Simulation summary

Q: What does ωB97X-D3(BJ) give for gaseous Ga(C2H5)(CH3O)2?
A: The dipole moment is 1.97 D.

Task: estimate the ωB97X-D3(BJ) result for gaseous Ta(N(CH3)2)4I.
Answer: dipole moment 4.95 D

Task: estimate the rev-vdW-DF2 result for gaseous C8H18Cl2N2Sb2 (SMILES CC(C)(C)[N]1[Sb]2([Cl])=[Sb]1([Cl])[N]2C(C)(C)C) (from the crystal with space group P21/c, 12 formula units per primitive cell) (remark: the crystal's bond lengths may be wrong, to judge by measurements).
Answer: dipole moment 4.88 D, mean Sb-Cl bond length 2.441 Å, mean Sb-N bond length 2.048 Å and mean Sb-Sb bond length 3.184 Å

Q: What does rev-vdW-DF2 give for gaseous Zr(C11H20N3)(iPr-guan)(NMe2)2 (C11H20N3 has SMILES CC(C)(C)n1ccn(C(C)(C)C)c1=[N-]) (from the crystal with space group P212121, 4 formula units per primitive cell, hypothetical packing copied from the Ti analogue)?
A: The dipole moment is 4.69 D and the mean Zr-N bond length is 2.162 Å.

Q: What does ωB97X-D3(BJ) give for gaseous RhH3F3 (remark: a species has a lower, rearranged form)?
A: The dipole moment is 3.69 D.

Q: What does ωB97X-D3(BJ) give for gaseous RuH(CH3O)Cl2(CO)2?
A: The dipole moment is 3.88 D.

Q: What does ωB97M-V without VV10//ωB97X-D3(BJ) give for gaseous MgCp(OtBu) (name: (tert-butoxo)(cyclopentadienyl)magnesium)?
A: The dipole moment is 1.26 D.

Q: What does ωB97X-D3(BJ) give for gaseous Mo(Si(OH)3)2(CO)5?
A: The dipole moment is 0.49 D.

Task: estimate the ωB97X-D3(BJ) result for gaseous CoI(CO)3.
Answer: dipole moment 4.57 D

Task: estimate the ωB97X-D3(BJ) result for gaseous Cu(CH3NC(CH2)NCH3).
Answer: dipole moment 0.67 D

Task: estimate the ωB97X-D3(BJ) result for gaseous IrHCl3I.
Answer: dipole moment 3.30 D

Q: What does ωB97X-D3(BJ) give for gaseous Mo(CH3S)F5?
A: The dipole moment is 4.05 D.